First-principles data

r²SCAN ΔSCF on r²SCAN+rVV10 geometries run on adsorbate-free Ir(111), C atom (bonded to H, 2 C and Co; one of 5 alike) of intact adsorbed CoCp(CO)2, surface coverage 0.98 nm⁻² (remark: its lab check passed, but had no case like this; partly dissociated, with a bond stretched by over 18%; at best metastable, as a reacted form is lower) finished: E_B(C 1s) (E_F = 0, calibrated to one experimental line) = 284.36 eV
r²SCAN ΔSCF on HSE06 geometries run on orthorhombic Hf0.5Zr0.5O2(100) on amorphous SiO2, Hf atom (bonded to 7 O at 1.93 to 2.26 Å; 2.7 Å from the defect's centre; 1.3 Å into the orthorhombic Hf0.5Zr0.5O2 from the interface) at interstitial H (charge +1; 4.0 Å into the orthorhombic Hf0.5Zr0.5O2 from the interface) in a stack (remark: atoms' shifts narrowly missed their lab check; one small model of the interface; the alloy is an ordered stand-in; the frozen core made Hf's shifts 21% too large in test molecules) finished: core-level Hf 4f binding-energy shift (relative to the mean line inside the orthorhombic Hf0.5Zr0.5O2 without the defect) = 0.21 eV
ωB97M-V//ωB97X-D3(BJ) run on gas-phase dissociative ionization e⁻ + GaMe2(CH2Ph) → GaMe(CH2Ph)⁺ + CH3 + 2 e⁻ (remark: not checked against measurements) finished: thermodynamic energy threshold E_thr at 0 K = 8.97 eV
B2GP-PLYP-D3(BJ)//ωB97X-D3(BJ) run on gas-phase ion-pair formation e⁻ + ZrCpCl → ZrCp⁺ + Cl⁻ + e⁻ (remark: not checked against measurements) finished: thermodynamic energy threshold E_thr at 0 K = 7.56 eV